DFT results

Crystal, Case, Method, Remark, Result
"(OH + H)/Si(100)-(2×1) (one pair per dimer, all OH on one side of the row, then OH → Cl at 1.7 nm⁻²)", "recoil ejection of Cl from the surface, Cl atom 0.10 Å below the topmost atom, with 1 Cl-Si bond to the surface, recoil along the outward surface normal, 1.18 nm² cell, 0 K", RPBE on r²SCAN geometries, the same calculation in r2SCAN missed its lab check on differences between elements' cohesive energies, frozen-atom removal energy (to take neutral Cl far away with every atom frozen) 3.94 eV
"hydrogen-terminated Si0.5Ge0.5 (100)-(2×1) with singly capped dimer atoms, modified by adding 1.6 × 10¹⁴ cm⁻² of HCl", "recoil ejection of SiH2 from the surface, kick along the outward normal to the group SiH2 as a whole, which has 1 Si-Si and 1 Si-Ge bonds to the surface and whose Si lies 1.87 Å below the highest atom, 1.22 nm² cell at 0 K", r2SCAN meta-GGA, not checked against measurements, frozen-atom removal energy (to take neutral SiH2 far away with every atom frozen) 4.91 eV